ωB97X-D3(BJ) gives gaseous SF3Cl⁻ (doublet, anion of: chlorotrifluorosulfur) a distance from the S centre to the nearest ligand F atom of 1.656 angstrom, a longest S–F distance from the central atom to a ligand of 1.726 angstrom, a S-Cl internuclear distance of 2.455 angstrom, a θ_min(Cl–S–F) of 91 degrees, a largest chlorine–sulfur–fluorine bond angle of 155 degrees and a smallest fluorine–sulfur–fluorine angle of 86 degrees.